DFT results

MgZnSe2 (P-4m2), Ba on Zn's site, an ordered alloy by r2SCAN+rVV10 with HSE06 band edges + a polaron self-interaction correction (remark: such peaks were too low in GaN) → PL band maximum ħω_max for radiative capture of a CBM electron in charge state +1 2.22 eV